First-principles data

Formula  Space group  Method  Mass density [g/cm³]  Mean nearest-neighbour (NN) spacing [angstrom]  Cell parameter a [angstrom]  Cell parameter along the b axis [angstrom]  Lattice constant c [angstrom]  Lattice angle β of the conventional cell [deg]
Ga$_4$AlSb$_2$As$_3$  Cm  r2SCAN  5.117  2.498  21.51  4.146  5.855  105.7